Simulation summary

Within PBEsol ΔSCF on r2SCAN+rVV10 geometries, a surface Ru atom (bonded to 9 Ru, and to C of the adsorbate; 1.2 Å below the adsorbate-free surface's top heavy atom) beside reacted ZnMe2 (split into CH3Zn (on Ru) and CH3 (on Ru)) on Ru(0001), with a quarter layer of O in hcp hollows (2×2) (coverage 0.99 per nm²) (remark: its lab check passed, but had no case like this; other products may be lower) is found to have a Ru 3d5/2 binding energy (referenced to the Fermi level, calibrated to one measured line) of 279.64 eV and a Ru 3d5/2 relative binding energy (substrate line set to zero) of -0.35 eV.